diffusion of subsurface H toward the stepped Ru(10$\bar{1}$5) surface, the most weakly bound atom of an adsorbed layer of 9.9 H atoms/nm² (10 per cell), with the others left on the surface, from its most stable site up to 2.15 Å deep to that on the surface, no tunneling by rev-vdW-DF2 + harmonic transition-state theory (remark: not checked against measurements) => common logarithm of the first-order rate constant (s⁻¹) at 200 °C 8.8, common logarithm of the first-order rate constant (s⁻¹) at 300 °C 9.6, common logarithm of the first-order rate constant (s⁻¹) at 400 °C 10.1
outward O diffusion at NiSi(010) (Ni/Si termination), axes b < a < c, 1.7 O atoms/nm², from its most stable site up to 2.15 Å deep to that on the surface by BEEF-vdW + harmonic transition-state theory on rescaled rev-vdW-DF2 geometries and vibrations (remark: not checked against measurements; a whole plane shifted sideways, so it may depend on the slab's size; a lower route may have been missed; rough, as the saddle is mainly a motion of other atoms) => common logarithm of the first-order rate constant (s⁻¹) at 200 °C 6.5, common logarithm of the first-order rate constant (s⁻¹) at 300 °C 7.6, common logarithm of the first-order rate constant (s⁻¹) at 400 °C 8.4
amorphous-phase TeO$_{2}$, reaction Te-O + H2O → Te-OH + H-O of one molecule with one Te-O bond, at one 2.02 Å bond picked as typical, with the attacked Te bonded to 4 O, and the leaving O to 2 Te at an angle of 119° to the bond by transition-state theory on r2SCAN+rVV10 (remark: not checked against measurements; a learned potential made the glass; may be several orders of magnitude too high; the attacked bond doesn't fully break; no tunnelling or back reaction) => base-10 logarithm of the unimolecular rate constant in s⁻¹ for reaction of the pre-reactive complex at 25 °C 0.6, log10(r/s⁻¹) for the per-bond rate r at 25 °C and an equilibrium gas pressure of 1 bar -9.2
outward O diffusion at the Ni-terminated (100) surface of δ-Ni$_{2}$Si, axes b < a < c, 1.9 O atoms/nm², from its most stable site up to 2.15 Å deep to that on the surface by BEEF-vdW + harmonic transition-state theory on rescaled rev-vdW-DF2 geometries and vibrations (remark: not checked against measurements; a whole plane shifted sideways, so it may depend on the slab's size) => common logarithm of the first-order rate constant (s⁻¹) at 200 °C 10.7, common logarithm of the first-order rate constant (s⁻¹) at 300 °C 11.1, common logarithm of the first-order rate constant (s⁻¹) at 400 °C 11.4